First-principles data

According to r²SCAN, an O atom (bonded to 2 In and 1 Ga; 2.83 Å from the defect) at an O vacancy (charge 0; the missing O was bonded to 1 In and 2 Ga; nearest metals In at 1.5 Å, Ga at 1.6 Å, Ga at 2.4 Å, Zn at 2.7 Å and In at 3.4 Å) in amorphous multicomponent oxide with In, Ga and Zn cations in a mole ratio of 3:1:1 (remark: not checked against measurements; a learned potential made the glass; with the core hole its sign may differ) has an O 1s binding energy shift in the initial-state approximation, relative to the O mean in the pristine film of -0.18 eV and an initial-state oxygen 1s core-electron binding energy minus that of the same atom without the defect of 0.24 eV.

At the r²SCAN level, an O atom (bonded to 2 In and 2 Zn; 3.10 Å from the defect) at an O vacancy (charge 0; the missing O was bonded to 1 In and 2 Zn; nearest metals Zn at 1.4 Å, Zn at 1.7 Å, In at 1.9 Å, Zn at 3.4 Å and Zn at 3.5 Å) in a-InZnO (In:Zn = 1:1) (remark: not checked against measurements; a learned potential made the glass; with the core hole its sign may differ) shows an O 1s binding energy shift in the initial-state approximation, relative to the O mean in the pristine film of 0.44 eV and an initial-state oxygen 1s core-electron binding energy minus that of the same atom without the defect of 0.05 eV.

According to r²SCAN, an O atom (bonded to 4 Ga; to 3 Ga without the defect; 2.64 Å from the defect) at an O vacancy (charge +2; the missing O was bonded to 3 Ga; nearest metals Ga at 1.9 Å, Ga at 1.9 Å, Ga at 2.0 Å, Ga at 3.1 Å and Ga at 3.2 Å) in non-crystalline Ga2O3 (remark: not checked against measurements; a learned potential made the glass; without the cell's charged background, about 0.2 eV higher per unit of positive charge; with the core hole its sign may differ) has an O 1s binding energy shift in the initial-state approximation, relative to the O mean in the pristine film of -0.42 eV and an initial-state oxygen 1s core-electron binding energy minus that of the same atom without the defect of 0.12 eV.

According to r²SCAN, an O atom (bonded to 2 In and 2 Zn; 2.74 Å from the defect) at an O vacancy (charge +2; the missing O was bonded to 2 In and 2 Zn; nearest metals Zn at 2.1 Å, In at 2.3 Å, In at 2.3 Å, Zn at 2.4 Å and Zn at 3.5 Å) in amorphous multicomponent oxide with In, Ga and Zn cations in a mole ratio of 2:1:3 (remark: not checked against measurements; a learned potential made the glass; without the cell's charged background, about 0.2 eV higher per unit of positive charge; with the core hole its sign may differ) has an O 1s binding energy shift in the initial-state approximation, relative to the O mean in the pristine film of -0.05 eV and an initial-state oxygen 1s core-electron binding energy minus that of the same atom without the defect of 0.40 eV.

At the r²SCAN level, an O atom (bonded to 3 Ga; 3.38 Å from the defect) at interstitial H (charge +1; as a hydroxyl; nearest metals Zn at 2.3 Å, Ga at 2.4 Å, Zn at 2.8 Å, Ga at 3.0 Å and Ga at 3.1 Å) in a-GaZnO (Ga:Zn = 2:1) (remark: not checked against measurements; a learned potential made the glass; without the cell's charged background, about 0.2 eV higher per unit of positive charge; with the core hole its sign may differ) shows an O 1s binding energy shift in the initial-state approximation, relative to the O mean in the pristine film of 0.70 eV and an initial-state oxygen 1s core-electron binding energy minus that of the same atom without the defect of 0.13 eV.

According to r²SCAN, an O atom (bonded to 1 Ga and 2 Zn; to 1 In, 1 Ga and 2 Zn without the defect; 2.80 Å from the defect) at an O vacancy (charge 0; the missing O was bonded to 1 In and 2 Zn; nearest metals Zn at 1.9 Å, Zn at 2.0 Å, Ga at 2.7 Å, In at 2.7 Å and Zn at 3.5 Å) in amorphous In-Ga-Zn oxide (In:Ga:Zn = 1:1:2) (remark: not checked against measurements; a learned potential made the glass; with the core hole its sign may differ) has an O 1s binding energy shift in the initial-state approximation, relative to the O mean in the pristine film of -0.09 eV and an initial-state oxygen 1s core-electron binding energy minus that of the same atom without the defect of -0.33 eV.

According to r²SCAN, an O atom (bonded to 2 In and 2 Zn; 2.67 Å from the defect) at an O vacancy holding one H (charge -1; as H on metal; the missing O was bonded to 1 In and 3 Zn; nearest metals Zn at 1.7 Å, Zn at 1.9 Å, In at 2.1 Å, Zn at 2.6 Å and Zn at 2.9 Å) in a-InZnO (In:Zn = 1:5) (remark: not checked against measurements; a learned potential made the glass; it may ionize in a larger cell; metals trap two of the electrons, and in HSE06 such forms are almost never as stable as charge +1; without the cell's charged background, about 0.2 eV higher per unit of positive charge; with the core hole its sign may differ) has an O 1s binding energy shift in the initial-state approximation, relative to the O mean in the pristine film of -0.07 eV and an initial-state oxygen 1s core-electron binding energy minus that of the same atom without the defect of -0.20 eV.

According to r²SCAN, an O atom (bonded to 4 In; 2.78 Å from the defect) at an O vacancy holding one H (charge +1; as H on metal; the missing O was bonded to 4 In; nearest metals In at 2.0 Å, In at 2.4 Å, In at 2.5 Å, In at 2.7 Å and Zn at 3.1 Å) in amorphous In-Zn oxide (In:Zn = 5:1) (remark: not checked against measurements; a learned potential made the glass; without the cell's charged background, about 0.2 eV higher per unit of positive charge; with the core hole its sign may differ) has an O 1s binding energy shift in the initial-state approximation, relative to the O mean in the pristine film of 0.30 eV and an initial-state oxygen 1s core-electron binding energy minus that of the same atom without the defect of 0.02 eV.

According to r²SCAN, an O atom (bonded to 4 Zn; 3.45 Å from the defect) at interstitial H (charge -1; as a hydroxyl; nearest metals Zn at 2.4 Å, Zn at 2.5 Å, Zn at 2.6 Å, Zn at 2.6 Å and Zn at 2.8 Å) in a-GaZnO (Ga:Zn = 1:5) (remark: not checked against measurements; a learned potential made the glass; it may ionize in a larger cell; metals trap two of the electrons, and in HSE06 such forms are almost never as stable as charge +1; includes a lasting rearrangement of the glass; without the cell's charged background, about 0.2 eV higher per unit of positive charge; with the core hole its sign may differ) has an O 1s binding energy shift in the initial-state approximation, relative to the O mean in the pristine film of 0.48 eV and an initial-state oxygen 1s core-electron binding energy minus that of the same atom without the defect of 0.41 eV.

According to r²SCAN, an O atom (bonded to 1 In, 1 Ga and 1 Zn; 3.12 Å from the defect) at interstitial H (charge -1; as H on metal; nearest metals Zn at 1.7 Å, Ga at 1.9 Å, Zn at 2.4 Å, Ga at 2.5 Å and In at 3.4 Å) in amorphous multicomponent oxide with In, Ga and Zn cations in a mole ratio of 1:2:1 (remark: not checked against measurements; a learned potential made the glass; usually not the lowest form at this charge; without the cell's charged background, about 0.2 eV higher per unit of positive charge; with the core hole its sign may differ) has an O 1s binding energy shift in the initial-state approximation, relative to the O mean in the pristine film of -0.68 eV and an initial-state oxygen 1s core-electron binding energy minus that of the same atom without the defect of -0.25 eV.

According to r²SCAN, an O atom (bonded to 2 Ga and 1 Zn; 3.45 Å from the defect) at interstitial H (charge -1; as H on metal; nearest metals Zn at 1.6 Å, In at 2.2 Å, Zn at 2.6 Å, Ga at 2.7 Å and Ga at 3.1 Å) in amorphous multicomponent oxide with In, Ga and Zn cations in a mole ratio of 1:3:6 (remark: not checked against measurements; a learned potential made the glass; usually not the lowest form at this charge; includes a lasting rearrangement of the glass; without the cell's charged background, about 0.2 eV higher per unit of positive charge; with the core hole its sign may differ) has an O 1s binding energy shift in the initial-state approximation, relative to the O mean in the pristine film of -0.20 eV and an initial-state oxygen 1s core-electron binding energy minus that of the same atom without the defect of -0.03 eV.

According to r²SCAN, an O atom (bonded to 1 Ga and 2 Zn; 3.64 Å from the defect) at an O vacancy holding two H (charge 0; as one H on metal and a hydroxyl; the missing O was bonded to 2 In and 1 Ga; nearest metals Ga at 1.9 Å, In at 2.3 Å, In at 2.5 Å, Zn at 3.2 Å and Zn at 3.8 Å) in amorphous multicomponent oxide with In, Ga and Zn cations in a mole ratio of 5:1:6 (remark: not checked against measurements; a learned potential made the glass; it may ionize in a larger cell; with the core hole its sign may differ) has an O 1s binding energy shift in the initial-state approximation, relative to the O mean in the pristine film of -0.46 eV and an initial-state oxygen 1s core-electron binding energy minus that of the same atom without the defect of 0.18 eV.